When HfNb3V2N6 (P3m1) is calculated with DFT (LDA), the density of states within about 0.4 eV of the Fermi level is 0.350 states/eV per atom. We ran TPSS on the neutral H vacancy in γ-vanadium dihydride (supercell of 24 atoms) and found that its density of states within about 0.4 eV of the Fermi level is 0.548 states/eV per atom. We ran r2SCAN+rVV10 on the neutral Zn vacancy in orthorhombic Sc₂ZnAl₃ (Pmm2) (supercell of 36 atoms) and found that its density of states within about 0.4 eV of the Fermi level is 0.507 states/eV per atom. When tetragonal Ti₆RuCu₅ (P4mm) is calculated with DFT-r2SCAN, the density of states within about 0.4 eV of the Fermi level is 0.675 states/eV per atom.